Calculated properties

formula	symmetry	functional	calculated bandgap [eV]
Np₃Ni₂₀B₆	#225	r2SCAN meta-GGA	0.00
LuAlWO₆	#149	HSE06 hybrid DFT	4.59
VSbO₃	#148	HSE06 hybrid DFT	2.54
ScRhSi	#62	DFT (PBE)	0.00